Computed values

crystal  functional  remark  atomic adsorption energy with respect to the isolated atom (negative means binding) [eV]
a single Zr adatom on monolayer 1T-HfS2  rev-vdW-DF2  the same calculation in r2SCAN+rVV10 missed its lab check on metal adatoms  -5.470
individual O atom on the (110) surface of Ir  r²SCAN+rVV10  not checked against measurements; the program warned about an electronic state; the slab's magnetism may be an artefact  -5.386